Computed values

Calculations on an O atom (in C9H17N2O3Zr; bonded to C and O; accepting an H bond from O) of the adsorbed product of the step O-Zr(C5H5)(NMe2)2* + O3 → O-Zr(C5H5)(NMe2)(NMeCH2-OOOH)* (earlier: ZrCp(NMe2)3 binds at O-H and loses NMe2 as HNMe2) on OH-terminated α-cristobalite SiO<sub>2</sub>(101) bearing 4.9 single Si–OH groups per square nanometer (adsorbate coverage of 0.61 per nm²) with PBEsol ΔSCF on r²SCAN+rVV10 geometries (remark: not checked against measurements; the product may have lower forms; less sure, as electrons probably drifted into a level that the hole pulls down) yield an O 1s BE shift (reference: O attached to O in O<sub>3</sub> vapor) of -2.81 eV.
Calculations on Si–O bond cleavage by H<sub>3</sub>PO<sub>4</sub> in the low-k organosilicate cluster model Si(CH<sub>3</sub>)<sub>3</sub>-OH in aqueous solution (direct mechanism with no adduct intermediate, 3 additional explicit waters, etchant concentration 1 mol/L) with PBE0-D3(BJ)/SMD//B3LYP-D4 (remark: this method missed its lab check; a structure keeps a stray imaginary mode) yield an overall free-energy barrier ΔG‡ (25 °C, largest climb from the reactants or any earlier minimum) of 92.9 kJ/mol and a log10 of the Eyring rate constant per bond (s⁻¹) at 25 °C and 1 M etchant of -3.5.
Calculations on CH<sub>3</sub>C(CH<sub>2</sub>)N* dissociation into CH<sub>3</sub>CN* and CH<sub>2</sub>* on Cu(111) with r²SCAN+rVV10//rev-vdW-DF2 (remark: not checked against measurements) yield a reaction energy at infinite separation of the adsorbed species of 1.14 eV.
With DD-RSH-CAM, we obtain for lanthanum replacing aluminum in monoclinic ScAl<sub>7</sub>N<sub>8</sub> [Cm, #8] (alloy with ordered site occupancy, 2a crystallographic site with 4 adjacent nitrogen atoms, 1.91 Å away on average) a r<sub>min</sub>(La–N), charge state q = -1 of 2.29 Å and a Δr(La) from the lattice site, q = -1 of 0.14 Å.
Calculations on the gas-phase reaction AlH2Et → AlH3 + C2H4 with PBE0-D3(BJ) (remark: not checked against measurements) yield a molar enthalpy of reaction, Δ_rH_m, at 298 K of 134.9 kJ/mol and a reaction entropy at 298 K and 1 bar of 122 J/(mol K).
Calculations on the gas-phase dissociative ionization e⁻ + AlMeBr → AlMe + Br⁺ + 2 e⁻ with ωB97M-V//ωB97X-D3(BJ) (remark: not checked against measurements) yield a thermochemical threshold at 0 K of 14.47 eV.
Calculations on Ir substituting for Ru in amorphous Ru<sub>46</sub>W<sub>28</sub>N<sub>26</sub> (sample mean, one value per site) with RPBE on r²SCAN geometries (remark: not checked against measurements; a learned potential made the glass; only 2 sites gave a value; sites were chosen for an easy hop of the host's atom) yield a defect-pair binding energy with a neighbouring V_Ru (positive: attractive, negative: repulsive) of 0.01 eV.
Calculations on the 3C polytype of SiC (F-43m) with nitrogen substituting for 6.25% of the carbon at a dopant density of 3.0×10²¹ cm⁻³ (periodic neutral impurities, r2SCAN lattice of the undoped host, spin-orbit coupling neglected) with r²SCAN (remark: not checked against measurements) yield a free-electron-to-donor ratio n/N<sub>D</sub> of 1.
With DLPNO-CCSD(T)/CBS//B3LYP-D4 plus ωB97M-V/SMD solvation, we obtain for the neutral hydrolysis of the Si–H bond of SiGe in aqueous media (cluster model: SiH<sub>2</sub>(GeH<sub>3</sub>)–H) (model with 3 extra explicit waters, reacting directly in pure water without forming an adduct) (remark: this method missed its lab check) a free energy of the pre-reaction complex with respect to the isolated reactants at 25 °C of 24.8 kJ/mol, a free energy change at 25 °C from the separate reactants to the transition state for Si-O bond making, Si-H bond breaking and 4 H transfers of 145.2 kJ/mol and a Gibbs free energy change from the separated reactants to the product complex at 25 °C of -32.6 kJ/mol.
With HSE06 on r²SCAN+rVV10 geometries, we obtain for layered hexagonal (held flat) AlN with Ca on 8.33% of the cation sites and Si on 8.33% of the cation sites (clamped to the wurtzite phase's (0001) plane at +3% biaxial strain, one quasi-random Al40Ca4Si4N48 cell) (remark: not checked against measurements) a relative energy with respect to the wurtzite film of 252.5 meV per formula unit.
Calculations on an isolated neutral Lu–Au atom pair (lowest electronic state identified) with scalar-relativistic r²SCAN yield a HOMO energy at 0.45 Å of -3.35 eV, a HOMO energy at 0.5 Å of -4.02 eV, a HOMO energy at 0.6 Å of -3.07 eV, a HOMO energy at 0.7 Å of -3.04 eV, a HOMO energy at 0.8 Å of -3.96 eV and a HOMO energy at 0.9 Å of -4.33 eV.
With a collision-limit estimate on CCSD(T)//PBE0-D3(BJ), we obtain for the gas-phase reaction AsMe2F → AsMe2 + F (remark: not checked against measurements) a common logarithm of an upper bound on the high-pressure-limit rate constant in s⁻¹ at 200 °C of -32.2, a common logarithm of an upper bound on the high-pressure-limit rate constant in s⁻¹ at 300 °C of -23.6 and a common logarithm of an upper bound on the high-pressure-limit rate constant in s⁻¹ at 400 °C of -17.6.
With transition-state theory on rev-vdW-DF2//r²SCAN+rVV10 (no better than guessing on published processes), we obtain for the initial uptake of tetrakis(dimethylamido)hafnium after the inhibitor butanethiol (100 Pa; a layer with a one-molecule gap in each cell wherever it stays) on bare Pt(111) versus amorphous HfO2 with 6.7 OH per nm² (precursor at 10 Pa) (remark: this method missed its lab check on sticking probabilities; first steps on ideal surfaces, not a film's selectivity; one patch of a glass that a learned potential made; the limits are for a further step that takes 1 s or no time; this approach missed its lab check on selectivity; uptake on HfO2 is rough; uptake on Pt(111) is rough) a log10 uptake-rate ratio, Pt(111) over HfO<sub>2</sub>, at 150 °C (lower bound) of -24.8, a log10 uptake-rate ratio, Pt(111) over HfO<sub>2</sub>, at 250 °C (lower bound) of -21.9, a log10(uptake rate on Pt(111) / uptake rate on HfO<sub>2</sub>) at 150 °C, upper limit of -23.7 and a log10(uptake rate on Pt(111) / uptake rate on HfO<sub>2</sub>) at 250 °C, upper limit of -19.2.
Calculations on the reaction O-H* + HfCpCl3 → O-Hf(C5H5)Cl2* + HCl (HfCpCl3 = trichloro(cyclopentadienyl)hafnium) at a full inhibitor layer of (dimethylamino)trimethylsilane (bound by SiMe3(NMe2) + H* → SiC3H9* + C2H7N; 2.5 per nm²) on a-HfO<sub>2</sub> with an OH site density of 6.7 sites/nm² (A = 1.19 nm², P = 10 Pa) with transition-state theory on optB88-vdW//r²SCAN+rVV10 (remark: not checked against measurements; from a constrained structure, not a true saddle; one patch of a glass that a learned potential made; with estimated vibrations) yield a log10 of the first-order rate constant for reaction of the adsorbed species, in s⁻¹, at 250 °C of -2.9.
With LAK with a full core hole on r²SCAN geometries, we obtain for an O atom (neighbours Zn at 1.98 Å (which has 4 O), In at 2.12 Å (5 O), In at 2.13 Å (5 O), In at 2.31 Å (6 O)) in amorphous indium-zinc oxide (1:3 In:Zn) (pristine, quenched model 2, 1 eV broadening, energies calibrated against the measured ZnO peak) (remark: not checked against measurements; a learned potential made the glass) an O K-edge absorption cross section at the 1st of 4 peaks of 0.82 Mb, an O K-edge absorption cross section at the 2nd of 4 peaks of 0.79 Mb, an O K-edge XAS peak height (absolute cross section, 3rd of 4 peaks) of 0.49 Mb and an oxygen K-edge X-ray absorption cross section at peak 4 of 4 of 0.38 Mb.
With transition-state theory on r²SCAN+rVV10, we obtain for the reaction MoCl5 → MoCl4* + Cl* at a full inhibitor layer of ethanol (bound by EtOH + OH* → C2H5O* + H2O; 4.7 per nm²) on a-Ta<sub>2</sub>O<sub>5</sub> with an OH site density of 4.7 sites/nm² (A = 1.27 nm², P = 10 Pa) (remark: not checked against measurements; an unconfirmed saddle; one patch of a glass that a learned potential made; the slab has a lower form; with estimated vibrations) a log10(ν / s⁻¹) of the reaction out of the adsorbed state at 400 °C of 12.8 and a log10 of the first-order rate constant for reaction of the adsorbed species, in s⁻¹, at 400 °C of 10.9.
Calculations on an O atom (bonded to 4 In; 3.68 Å from the defect) at interstitial H (charge -1; as a hydroxyl; nearest metals In at 2.6 Å, Ga at 2.7 Å, In at 2.7 Å, In at 2.7 Å and In at 2.8 Å) in amorphous In-Ga-Zn-O (In:Ga:Zn = 10:1:1) with r²SCAN (remark: not checked against measurements; a learned potential made the glass; it may ionize in a larger cell; metals trap two of the electrons, and in HSE06 such forms are almost never as stable as charge +1; without the cell's charged background, about 0.2 eV higher per unit of positive charge; with the core hole its sign may differ) yield an O 1s XPS binding energy shift (initial-state approximation) referenced to the mean of all O sites in the defect-free film of 0.15 eV and an initial-state O 1s core-level shift (CLS) from the same atom's binding energy in the pristine structure of 0.06 eV.
Calculations on a complex of a nitrogen vacancy and germanium replacing silicon in beta-Si<sub>3</sub>N<sub>4</sub> (defect charge -1, N site with CN = 3, host d(N–Si) = 1.73–1.74 Å) with r²SCAN (remark: the vacancy's electrons may be shared out unevenly) yield a Q_N (Bader, single atom at r = 3.8 Å from the defect centre) of -2.35 e.
Calculations on Al(CH<sub>3</sub>)I(ads) on Al<sub>3</sub>Ta(110) with Al termination with r²SCAN+rVV10//rev-vdW-DF2 (remark: the same calculation in rev-vdW-DF2 missed its lab check) yield a formation energy w.r.t. Al(s) + CH<sub>4</sub>(g) + HI(g) + H<sub>2</sub>(g) of -1.52 eV.
With rev-vdW-DF2, we obtain for the reaction SiH3N(C(CH3)(NCH3))(CH3)* → SiH2N(C(CH3)(NCH3))(CH3)* + H* on Ni/Si-terminated NiSi(111) (remark: the barrier may be too low, as DFT didn't follow the whole path; it probably has a faster way to split) a Si-H separation at the saddle point for the dissociating bond of 2.15 Å, an absolute value of the transition-state imaginary frequency, frozen slab of 484 cm^-1, a Q<sub>ads</sub>^TS (Bader, net) of -1.42 e and a zero-point energy contribution to the forward activation barrier of -0.07 eV.
With r²SCAN+rVV10, we obtain for MoCl<sub>5</sub> on the 0.25 ML hcp-O (2×2) precovered Ru(0001) surface (molecular adsorption, coverage 0.99 nm⁻²) (remark: at best metastable, as a reacted form is lower in r2SCAN+rVV10) an E<sub>def</sub>(surface) of 0.24 eV, an adsorbate distortion energy of 2.17 eV, an interaction term of the adsorption energy, with adsorbate and surface in their deformed geometries of -6.65 eV, an E<sub>ads</sub>,nl (nonlocal dispersion part of the adsorption energy) of -0.92 eV, a change in zero-point vibrational energy on adsorption of 0.02 eV and a harmonic wavenumber of the highest-frequency adsorbate mode of 376 cm^-1.
Calculations on a C atom (in C2H6Al; bonded to 3 H and Al; one of 2 alike) of the adsorbed product of the step O-H* + AlMe3 → O-AlMe2* + CH4 on InGaZnO<sub>4</sub> (amorphous, 6.9 surface OH per nm²) (adsorbate coverage of 0.86 per nm²) with HSE06 ΔSCF on r²SCAN+rVV10 geometries (remark: its lab check passed, but had no case like this; one small patch, and a learned potential made the glass; the surface is metastable, as it has a lower form; the product may have lower forms) yield a C 1s binding energy (referenced to the vacuum level of the adsorbate-free surface, calibrated to one measured line) of 287.85 eV.
Calculations on the carbon interstitial in α-Al<sub>2</sub>O<sub>3</sub> [R-3c, #167] (defects of charge +4 at 1 × 10²⁰ cm⁻³, no scattering by free electrons or holes) with HSE06 (partly with r²SCAN force constants) + T-matrix and Boltzmann transport (remark: the same calculation in r2SCAN missed its lab check on dopants that give free carriers; the defect's scattering is probably a little low) yield an average inverse relaxation time for phonon-defect scattering at 2 THz (force-constant change ΔK only) of 1.5 ns⁻¹, an average inverse relaxation time for phonon-defect scattering at 3 THz (force-constant change ΔK only) of 7.2 ns⁻¹, an average inverse relaxation time for phonon-defect scattering at 4 THz (force-constant change ΔK only) of 27 ns⁻¹, an average inverse relaxation time for phonon-defect scattering at 6 THz (force-constant change ΔK only) of 280 ns⁻¹, an average inverse relaxation time for phonon-defect scattering at 8 THz (force-constant change ΔK only) of 290 ns⁻¹ and an average inverse relaxation time for phonon-defect scattering at 12 THz (force-constant change ΔK only) of 310 ns⁻¹.
With harmonic transition-state theory on rev-vdW-DF2, we obtain for the reaction SiH2CH3* → SiHCH3* + H* on Si-terminated Mo5Si3(110) (remark: this method missed its lab check on barriers; the barrier may be too low, as DFT didn't follow the whole path) a log10 of the forward rate coefficient in s⁻¹ at 200 °C of 6.7, a log10 of the forward rate coefficient in s⁻¹ at 300 °C of 7.8, a log10 of the forward rate coefficient in s⁻¹ at 400 °C of 8.6 and a log10 of the reverse rate constant in s⁻¹ at 300 °C, per site at unit coverages of 7.1.
Calculations on the gas-phase ion-pair formation e⁻ + SiH3CH2SiH2Me → SiH2Me⁻ + CH2SiH3⁺ (rearranged) + e⁻ (parent molecule: 1,3-disilabutane) with r²SCAN-D4//ωB97X-D3(BJ) (remark: not checked against measurements) yield a thermochemical threshold at 0 K of 9.66 eV.
Calculations on an O atom (bonded to 3 Hf at 2.04 to 2.10 Å; 5.9 Å into the amorphous HfO2 from the interface) in a stack of amorphous La<sub>2</sub>O<sub>3</sub> on an amorphous HfO<sub>2</sub> substrate with r²SCAN ΔSCF on HSE06 geometries (remark: atoms' shifts narrowly missed their lab check; one small model of the interface; includes this model's interface dipole) yield an O 1s binding energy shift relative to the average inside the amorphous La<sub>2</sub>O<sub>3</sub> of 1.38 eV.
With binary-encounter-Bethe (BEB) theory on Hartree-Fock orbitals with an ωB97M-V threshold, we obtain for gaseous Mo(CO)3(PH3) (name: tricarbonyl(phosphine)molybdenum) (remark: not checked against measurements; Hartree-Fock's electronic state may differ from DFT's) a peak total electron-impact ionisation cross-section of 18.3 Å² and an incident electron energy at maximum ionization cross section of 78 eV.
Calculations on lone Ni atom on a substrate-free h-BN monolayer having a divacancy with RPBE on r²SCAN+rVV10 geometries (remark: the same calculation in r2SCAN+rVV10 missed its lab check) yield an E<sub>b</sub> at the lowest-energy site, relative to the free atom (positive = bound) of 6.46 eV, a transition-state energy relative to the isolated atom, for passage through the sheet of -6.05 eV, a most favorable site energy, adatom on the perfect sheet as reference of -6.03 eV and a transition-state energy for passing through the sheet, relative to an adatom on the pristine sheet of -5.62 eV.
Calculations on B4-type ZnO with 25% of its cation sites occupied by Mg, columnar dopant ordering along the c axis (zero stress, Zn<sub>36</sub>Mg<sub>12</sub>O<sub>48</sub> supercell, lowest-energy unconstrained polarization switching path found for 48 formula units) with GGA-PBEsol (remark: not checked against measurements) yield a polarization reversal barrier of 55.3 meV per formula unit.
Calculations on MoF6 adsorbed on bare Mo(110) (1.12 nm² cell) with r²SCAN+rVV10 yield a minimum F(molecule)–Mo(surface) distance of 2.07 Å, a closest Mo···Mo contact between the adsorbed molecule and the surface of 3.21 Å, a percentage elongation of the most stretched Mo-F bond of the adsorbate of 13 % and a q<sub>Bader</sub> of the adsorbed molecule of -1.64 e.
Calculations on bond cleavage in adsorbed SiCl<sub>3</sub>N(C(CH<sub>3</sub>)(NCH(CH<sub>3</sub>)<sub>2</sub>))(CH(CH<sub>3</sub>)<sub>2</sub>) yielding the adsorbates iPr-amd and SiCl<sub>3</sub> on silicon-terminated NiSi<sub>2</sub>(111) (iPr-amd: N,N'-diisopropylacetamidinate) with r²SCAN+rVV10//rev-vdW-DF2 (remark: not checked against measurements; a lower, chelated state may have been missed) yield a reaction energy at infinite separation of the adsorbed species of -1.46 eV.
Calculations on amorphous indium gallium zinc oxide (In:Ga:Zn = 4:1:1 in atomic ratio) with interstitial hydrogen (site-averaged value) with DD-PBE0 (remark: a learned potential made the glass; not checked against measurements; some of its traps are shallow in r2SCAN, and may ionise in a larger cell) yield an E<sub>c</sub> − ε(+1/-1) of -0.58 eV and an energy of the conduction band minimum relative to the (+1/-1) transition level, after any downhill hop at each charge of -0.58 eV.